δ′-Ti2N in I41/amd by LDA => average DOS within approximately ±0.4 eV of the Fermi level 0.499 states/eV per atom
LaScPd2InGa in P2/m, 1 + 1 superlattice by r2SCAN => average DOS within approximately ±0.4 eV of the Fermi level 0.647 states/eV per atom
Sc4CoZnAlGa in No. 160, 1 + 1 superlattice by BEEF-vdW => average DOS within approximately ±0.4 eV of the Fermi level 0.561 states/eV per atom, spin polarization near the Fermi level 8.60 %, maximum spin magnetic moment on a single atom 1.107 μ_B
MnFeNi4GaSi in No. 99, 2 + 2 superlattice by HSEsol => average DOS within approximately ±0.4 eV of the Fermi level 0.188 states/eV per atom, spin polarization near the Fermi level 26.40 %, maximum spin magnetic moment on a single atom 3.881 μ_B
SrNiPtGe in No. 13, 2 + 2 superlattice by PBEsol => average DOS within approximately ±0.4 eV of the Fermi level 0.515 states/eV per atom
AlB2-type calcium disilicide by r2SCAN => average DOS within approximately ±0.4 eV of the Fermi level 0.464 states/eV per atom, elastic stiffness coefficient c11 87.84 GPa, elastic stiffness coefficient c12 102.7 GPa, elastic stiffness coefficient c13 31.62 GPa, elastic stiffness coefficient c33 89.61 GPa, elastic stiffness coefficient c44 42.90 GPa
ordered Mo3Mg0.5Cd0.5 in No. 200, 1 + 1 superlattice by LDA (remark: doubtful: the average over energy may be far from the value at the Fermi level itself, and can even change the other way) => average DOS within approximately ±0.4 eV of the Fermi level 0.622 states/eV per atom
In3AsSb2 in No. 22 by PBEsol => average DOS within approximately ±0.4 eV of the Fermi level 0.415 states/eV per atom